{"compound": "the reaction CH3N(C)CH2CCH2* → CH3N(C)CH2CCH* + H* on Ni(111)", "method": "harmonic transition-state theory on r²SCAN+rVV10//rev-vdW-DF2", "remark": "the same calculation in rev-vdW-DF2 missed its lab check on barriers", "log10(k1/s⁻¹), forward step, T = 200 °C": 11.3, "log10(k1/s⁻¹), forward step, T = 300 °C": 11.6, "log10(k1/s⁻¹), forward step, T = 400 °C": 11.8, "log10 of the reverse rate constant in s⁻¹ at 300 °C, per site at unit coverages": 4.4}